Computed values

At the HSE level, CsKLiP (R3m) shows a calculated band-gap energy of 0.28 eV.

At the DFT-LDA level, Ba2La2O2S3 (C2/m) shows a volume of 24.3 A^3/atom.

According to DFT-LDA, BAl₃N₃P (Amm2) has a ΔH_f of -1.19 eV/atom.

At the r²SCAN level, InGaPSb (P3m1) shows a unit-cell parameter a of 4.225 Å, a length of lattice vector c of 7.091 Å, a density of 5.110 g/cm3, a mean nearest-neighbour (NN) spacing of 2.565 Å, a shortest In–X distance (X in the first shell) of 2.552 Å and a longest In bond length in the first coordination shell of 2.730 Å.